{"formula": "amorphous Ga-Zn oxide (Ga:Zn = 1:2)", "case": "O atom (bonded to 1 Ga and 3 Zn; 3.23 Å from the defect) at an O vacancy with one H 2.8 Å away (charge -1; as H on metal; the missing O was bonded to 3 Ga; the metals nearest to the vacant site are Ga at 1.5 Å, Ga at 1.6 Å, Ga at 2.5 Å, Zn at 3.3 Å and Zn at 3.7 Å)", "xc": "HSE06 on r²SCAN geometries", "remark": "such values missed their lab check; a learned potential made the glass; metals trap two of the electrons, and in HSE06 such forms are almost never as stable as charge +1", "quadrupole coupling C_Q of ¹⁷O [MHz]": -2.00}
{"formula": "c-boron nitride", "case": "pair made of Sn replacing B and a B vacancy, in the lowest-energy configuration along its migration path", "xc": "DFT-PBEsol", "remark": "not checked against measurements", "relaxation volume (charge -2, Fermi level at the valence band top) [Å³]": 16.5, "relaxation volume (charge -2, Fermi level at the conduction band bottom) [Å³]": 15.7}
{"formula": "first transition state in the aqueous oxidation of the Si-Si bond of SiH3-SiH3 (a cluster model of silicon) by HO2⁻", "case": "4 further explicit waters, etchant at 1 mol/L, multistep oxidation; at this point: Si-O forms", "xc": "B3LYP-D4/C-PCM", "Si-Si distance (bond to the leaving group) [Å]": 2.344, "magnitude of the imaginary frequency [cm-1]": 53, "Si-O distance (forming bond) [Å]": 2.235, "angle between the forming bond and the bond to the leaving group [degrees]": 82}
{"formula": "hexagonal tantalum diboride (TaB₂)", "sg": "P6/mmm, #191", "case": "Pd diffusing by the vacancy mechanism, substituting for Ta, as a complex with a vacant Ta site", "xc": "PBEsol on r²SCAN geometries", "remark": "not checked against measurements", "solute-vacancy binding energy (positive if they attract) [eV]": 0.08}
{"formula": "otherwise bare GaSb(110)", "case": "reaction CH3* → CH2* + H* (decomposition of an adsorbed fragment; the group's H moves to a surface Ga atom that is two bonds from its site, and its C atom bonds to a surface Sb atom that is bonded to its site) at two bonded surface atoms (Ga-CH3 and Sb-H), 1.58 nm² supercell", "xc": "r²SCAN+rVV10", "remark": "not checked against measurements", "reaction energy [eV]": 1.22}
{"formula": "the reaction Co(tmeda)(C2H4)* → Co(tmeda)* + C2H4* on Co(0001)", "case": "tmeda: tetramethylethylenediamine", "xc": "optB88-vdW//rev-vdW-DF2", "remark": "this method puts whole depositions too far uphill", "reaction energy (each species adsorbed separately) [eV]": -0.54}
{"formula": "amorphous In-Ga-Zn-O (In:Ga:Zn = 1:4:1)", "case": "O atom (bonded to 3 Ga; 2.11 Å from the defect) at an O vacancy holding two H (charge +2; as one H on metal and a hydroxyl; the missing O was bonded to 2 Ga and 1 Zn; nearest metals Ga at 1.8 Å, Ga at 1.9 Å, Zn at 2.6 Å, Ga at 2.9 Å and Ga at 3.7 Å)", "xc": "DFT-r2SCAN", "remark": "not checked against measurements; a learned potential made the glass; without the cell's charged background, about 0.2 eV higher per unit of positive charge; with the core hole its sign may differ", "initial-state O 1s binding-energy shift (relative to its element's mean in the defect-free film) [eV]": 0.04, "initial-state O 1s binding-energy shift (relative to the same atom without the defect) [eV]": 0.28}
{"formula": "As on Ga's site with added H near the interface of Al2O3 on cation-terminated In0.5Ga0.5As(001)", "case": "9.3 Å into the In0.5Ga0.5As from interface 2, the lower cation-terminated (001) face of In0.5Ga0.5As against Al2O3", "xc": "DFT-r2SCAN", "remark": "one site in one model; one charge is only metastable; the same calculation in HSE06 missed its lab check", "transition level above valence band of In0.5Ga0.5As (0/-1) [eV]": 0.43}
{"formula": "oxygen vacancy (V_O) in amorphous indium tungsten zinc oxide with In:W:Zn = 3:1:2", "case": "averaged over 3 sites with 3 In and 1 Zn around the O site", "xc": "DFT-HSE06", "remark": "a learned potential made the glass; not checked against measurements; the RPA puts such levels lower in energy; single trapped electrons weren't searched, and may be lower in hybrids; some of its traps are shallow in r2SCAN, and may ionise in a larger cell; at some sites another trap is over 1 eV lower", "transition level below conduction band (+2/0) [eV]": 0.28, "transition level below conduction band (+2/0, after any downhill hop at each charge) [eV]": 0.09}
{"formula": "beta-silicon nitride", "case": "Tc replacing Si, charge +2, spin 1/2, about Cs symmetry, nucleus: Tc with 4 N at 1.82 to 1.85 Å, part of the defect and with the most spin", "xc": "r²SCAN on HSE06 geometries", "remark": "transition-metal guests' couplings missed their lab check; the orbital term is left out, and may be large", "isotropic ⁹⁹Tc hyperfine coupling a [MHz]": -244, "axial ⁹⁹Tc hyperfine coupling b (A∥ = a + 2b) [MHz]": 96.9}
{"formula": "amorphous In-Ga-Zn-O (In:Ga:Zn = 2:3:1)", "case": "O atom (bonded to 2 Ga and 1 Zn; 3.15 Å from the defect) at an O vacancy holding two H (charge 0; as two H on metals; the missing O was bonded to 2 In and 1 Ga; nearest metals Ga at 1.8 Å, In at 2.1 Å, In at 2.5 Å, Ga at 3.0 Å and Zn at 3.0 Å)", "xc": "LAK on r²SCAN geometries", "remark": "such values missed their lab check; a learned potential made the glass", "quadrupole coupling C_Q of ¹⁷O [MHz]": 5.44}
{"formula": "wurtzite zinc oxide", "sg": "P6₃mc, #186", "case": "pair made of Cu replacing Zn and an interstitial Li atom, charge +1, spin 1/2, about C1 symmetry, nucleus: O with 4 Zn at 1.96 to 1.98 Å, 4.79 Å from the atom with the most spin", "xc": "DFT-HSE06", "principal ¹⁷O hyperfine value (smallest in size) [MHz]": -0.57, "principal ¹⁷O hyperfine value (middle in size) [MHz]": -0.61, "principal ¹⁷O hyperfine value (largest in size) [MHz]": -2.27, "core-polarization part of the isotropic ¹⁷O hyperfine coupling [MHz]": 0.40}